1. Re2SSe2Te [P-1, triclinic]: r2SCAN+D3(BJ) calculated width of the largest electronic gap close to EF 0.940 eV, calculated HOMO-LUMO gap 0.940 eV
2. CaZnSi (calcium zinc silicide) [P63/mmc, hexagonal], point defect Ni(Zn), substitution level 1/8: DFT (r2SCAN) DOS within ~0.4 eV of EF 0.299 states/eV per atom
3. ScHf5N6 [C2/m], neutral Sc-on-Hf antisite (site 1 of 3), 36-atom cell: HISS DOS within ~0.4 eV of EF 0.237 states/eV per atom
4. intermetallic MgCo3Al2, film with its surfaces parallel to the (110) planes, ≈8-Å-thick layer: DFT (LDA) work function φ 4.41 eV
5. CdGeN2, film with its surfaces parallel to the (010) planes, roughly 14 angstroms thick, using the ordered phase's crystallographic axes: DFT (PBEsol) E_vac − E_CBM 4.85 eV
6. intermetallic La3Ir3Ga2 [Cmcm, orthorhombic], (110) surface plane, 7.8 Å thick: HSE12s (remark: doubtful: it includes the strain energy of another functional's geometry) specific surface energy 1.17 J/m²
7. Ba4Bi2O (barium bismuth oxide) [P21/m, monoclinic], point defect V(Ba)^0 (site 3 of 3), supercell size: 28 atoms: DFT (r2SCAN) mean outward relaxation of the nearest neighbours around the defect 0.335 Å, max. displacement of host atoms 0.353 Å
8. W2SnS5Te [Cm, monoclinic], atomically thin sheet, 2 ML: HISS (remark: doubtful) E_vac − E_CBM 5.57 eV
9. intermetallic AgCu2Al2 [P4/mbm, tetragonal], point defect Al(Ag)^0, supercell size: 40 atoms: hybrid DFT (HSE06) DOS within ~0.4 eV of EF 0.233 states/eV per atom
10. ZrTi3NbN5 (zirconium titanium niobium nitride) [R3m, rhombohedral], point defect Zr(Ti)^0 (site 1 of 3), supercell size: 40 atoms, reference: pure elements: r2SCAN+D3(BJ)-ATM (remark: doubtful: it includes the strain energy of another functional's geometry) E_f 0.05 eV
11. ZrSe2 (zirconium selenide) [P63/mmc, hexagonal], point defect Sb(Se) (site 2 of 2), substitution level 1/24: MACE-MPA-0+D3(BJ) (machine-learned potential) energy of substitution 1.68 eV
12. Sc4TeSe5 [C2, monoclinic]: hybrid DFT (HSE06) enthalpy of mixing ΔH_mix from the R-3c end members Sc2Te3 and Sc2Se3 15.99 meV atom⁻¹
13. GaAlBP3 [P3m1, trigonal], point defect Al(B)^0, supercell size: 54 atoms, reference: pure elements: DFT (PBEsol) E_f -1.77 eV
14. Ba3RuCu2O9 [P-3m1], neutral Cu vacancy, 30-atom cell: PBEsol+DMFT max. long-lived d moment (PM state) 1.870 μB, maximum short-time (τ = 0) d-shell moment 2.314 μB
15. face-centered cubic Au, (10-10) surface plane, 11.1 Å thick: DFT (LDA) (remark: doubtful) DOS within ~0.2 eV of EF 0.292 states/eV per atom
16. V [Fd-3m, cubic], (001) surface plane, 8.0 Å thick: vdW-DF calculated bandgap energy 0.00 eV; vs observed: bulk V (Im-3m): band gap 0 eV (a metal, no gap)
17. Sc6Al2CN [Fm-3m, cubic]: DFT (r2SCAN) DOS within ~0.4 eV of EF 0.346 states/eV per atom
18. Sn2Si9C [P3m1], neutral Sn vacancy (next to 4 Si), 36-atom cell, from the pure elements: hybrid DFT (HSE06) (remark: doubtful: it includes the strain energy of another functional's geometry) E_f 1.49 eV
19. intermetallic Sr3Au4Al2 [C2/m, monoclinic]: hybrid DFT (HSE06) (remark: doubtful: it includes the strain energy of another functional's geometry) formation energy per atom -0.65 eV atom⁻¹
20. intermetallic Sc3Zn7Ga2 [C2/m, monoclinic], (100) surface plane, 8.5 Å thick: hybrid DFT (HSE06) calculated bandgap energy 0.00 eV
21. Zr3IrN (zirconium iridium nitride) [Cmcm, orthorhombic], point defect Nb(Zr) (15-fold site), substitution level 1/18: r2SCAN+SOC (remark: doubtful: it includes the strain energy of another functional's geometry) energy of substitution 0.86 eV
22. C6NH6Br3 [P21/m]: r2SCAN+D3(BJ) calculated width of the largest electronic gap close to EF 3.790 eV, calculated HOMO-LUMO gap 3.790 eV
23. TiPt2S2Se4 [P-3m1, trigonal], point defect V(Se)^0 (site 2 of 2), supercell size: 36 atoms, reference: pure elements: optB88-vdW (remark: doubtful: it includes the strain energy of another functional's geometry) E_f 1.51 eV
24. intermetallic Ni4Al [Imma, orthorhombic], (001) surface plane, 11.9 Å thick: hybrid DFT (HSE06) DOS within ~0.2 eV of EF 0.278 states/eV per atom, spin polarisation near the Fermi level 21.57 %, maximum spin magnetic moment on a single atom 0.794 μB